Calculated properties

Mo$_{3}$Bi [#223] by WC → atomic volume 17.4 Å3/atom